Simulation summary

Compound & System & Method & Surface energy [J/m^2] \\
\hline
antifluorite dirhodium phosphide(111) surface & 9.5 Å thin film & DFT (PBEsol) & 1.83 \\